First-principles data

Formula  Symmetry  Case  Method  Remark  Result
cubic CsKMoF6  F-43m  +1.6% uniaxial strain along [111]  PET-OMat-S (machine-learned potential)  -  energy relative to the unstrained structure -0.600 meV atom⁻¹; tension-positive uniaxial stress -0.187 GPa
rhombohedral Ga2Al3PSb4  R3m  +2% biaxial strain in the (0001) plane, other dimensions held  GGA-PBEsol  -  energy relative to the unstrained structure 8.591 meV atom⁻¹; average in-plane stress (σ_xx + σ_yy)/2 (tensile > 0) 2.519 GPa
orthorhombic Fe6Co5Ni  Cmmm  -0.5% biaxial strain in the (001) plane  CHGNet 0.3.0 (machine-learned potential)  doubtful: it relaxed to a cell whose proportions differ from the given one's by over 8%  energy relative to the unstrained structure 0.227 meV atom⁻¹; average in-plane stress (σ_xx + σ_yy)/2 (tensile > 0) -0.575 GPa
orthorhombic MgCd2SSe2  Imm2  -3.6% biaxial strain in the (001) plane, other dimensions held  GGA-PBE  -  energy relative to the unstrained structure 25.82 meV atom⁻¹; average in-plane stress (σ_xx + σ_yy)/2 (tensile > 0) -4.370 GPa
tetragonal Ag2Li4BiSb  P4/nmm  +1% uniaxial strain along [100], other dimensions held  PET-OMat-S (machine-learned potential)  -  energy relative to the unstrained structure 0.389 meV atom⁻¹; tension-positive uniaxial stress 0.650 GPa
monoclinic Fe6Co2PtNi3  Pm  -1.2% biaxial strain in the (001) plane  EAM (force field)  -  energy relative to the unstrained structure 0.988 meV atom⁻¹; average in-plane stress (σ_xx + σ_yy)/2 (tensile > 0) -1.294 GPa
hexagonal Ba3BPO3  P63/mmc  -1% biaxial strain in the (0001) plane  r2SCAN meta-GGA  -  energy relative to the unstrained structure 1.860 meV atom⁻¹; average in-plane stress (σ_xx + σ_yy)/2 (tensile > 0) -1.350 GPa
rhombohedral LiInTe2  R3m  +1% biaxial strain in the (0001) plane  optB88-vdW  doubtful: it includes the strain energy of another functional's geometry  energy relative to the unstrained structure -1.908 meV atom⁻¹
monoclinic Hf2ZrTiO8  Pm  +4.5% biaxial strain in the (010) plane  SevenNet-0+D3(BJ) (machine-learned potential)  -  energy relative to the unstrained structure 36.25 meV atom⁻¹; average in-plane stress (σ_xx + σ_yy)/2 (tensile > 0) 10.31 GPa
BiSbSe2Te  C2/m  -3% uniaxial strain along [001], other dimensions held  PBE+D3(BJ)  -  energy relative to the unstrained structure 7.276 meV atom⁻¹; tension-positive uniaxial stress -2.742 GPa
tetragonal CuInGeSe4  I-4  -1% biaxial strain in the (001) plane  AM05  -  energy relative to the unstrained structure 0.583 meV atom⁻¹; average in-plane stress (σ_xx + σ_yy)/2 (tensile > 0) -0.356 GPa
rhombohedral InGaO3  R3c  +3% biaxial strain in the (0001) plane, other dimensions held  MACE-MPA-0 (machine-learned potential)  -  energy relative to the unstrained structure 25.96 meV atom⁻¹; average in-plane stress (σ_xx + σ_yy)/2 (tensile > 0) 11.30 GPa